Calculated properties

Task: estimate the r²SCAN result for CaO in P63/mmc.
Answer: density-of-states mass of the electrons 1.63 mₑ, density-of-states mass of the holes 1.70 mₑ, electrons' least distance to the next band, among the states near their edge 0.79 eV, electron mass in the lightest direction 0.66 mₑ, electrons' distance to the next band at their edge 1.24 eV and holes' least distance to the next band, among the states near their edge 0.30 eV
In experiments on CaO (phase not stated), the electron mass is 0.68 m_e (700 to 800 K, polaron, Hall mobility).

Q: What does HSE give for TiSnO₃ in R3m?
A: The calculated least direct gap is 2.82 eV.

Task: estimate the a calculation of effective masses (r2SCAN on HSE06's structure, without spin-orbit coupling) result for ZnSiN2 in P3m1.
Answer: density-of-states mass of the electrons 0.33 mₑ, density-of-states mass of the holes 5.46 mₑ, mean hole mass 1.52 mₑ, electrons' least distance to the next band, among the states near their edge 4.22 eV, electron mass in the lightest direction 0.21 mₑ and electron mass in the heaviest direction 0.43 mₑ

Task: estimate the r2SCAN+rVV10 result for GeSi13C14 in P3.
Answer: bulk modulus 227 GPa